DFT results

C$_5$H$_6$N$_2$O$_5$ (space group P$\bar{1}$) / r2SCAN+D3(BJ) / longest center-to-vertex distance in the C coordination polyhedron 1.498 Å